tetragonal MgFeGaO4 (P4122)
functional: r2SCAN+U
net magnetic moment μ: 0.00 μB per atom

tetragonal TiSn2O4 (P42/mbc)
functional: r2SCAN+rVV10
net magnetic moment μ: 0.00 μB per atom

orthorhombic LiBaGe2 (Pnma)
functional: r2SCAN+rVV10, for its lowest face
surface energy: 0.49 J/m^2
electron work function: 2.71 eV

Mn3O4 (I41/amd)
functional: DFT (r2SCAN)
highest magnetic moment on any atom: 3.91 μ_B
J_s: 0.00 T
energy advantage of parallel spin alignment over the best alternative arrangement: -84 meV per magnetic atom
measured: ordered moment 3.25 μB (hausmannite, for Mn, 4.7 K, octahedral B' site), saturation magnetisation 0.274 T (body-centred tetragonal, 0 K)